Simulation summary

tetragonal CdMg4O5 in I-4m2, biaxial ε∥ = -0.8%, (001) plane / B3LYP / calculated minimum vertical band gap: 3.756 eV
nickeline (NiAs) in P63/mmc, at 5 GPa / GGA-PBEsol / min. optical phonon freq. at Γ (imag. as negative): 129.6 cm⁻¹
trigonal AgCuAl in P3m1 / MACE-MPA-0 (machine-learned potential) / min. optical phonon freq. at Γ (imag. as negative): 77.39 cm⁻¹
In3Li5O4 in C2/m, at 5 GPa / GGA-PBE / cell volume per atom: 12 A^3/atom